## Si substituting for Al at the coincidence interface of Al-terminated θ-CuAl2(001) with Ta-terminated WC-type TaN(0001), most stable site, one solute atom per 1.08 nm², matched at 3:15 surface cells, rotated by 15°, TaN strained by 0.1% and -3.7%
r2SCAN results
remark: an idealized interface, with no sites tried inside the TaN
nearest Cu neighbor distance of the Si solute: 2.28 Å
nearest Ta neighbor distance of the Si solute: 2.64 Å
nearest Al neighbor distance of the Si solute: 2.74 Å
q_Bader of the Si solute: -1.17 e
Hirshfeld magnetic moment of the Si solute: 0.00 μB
Voronoi volume of the Si solute: 15.8 Å^3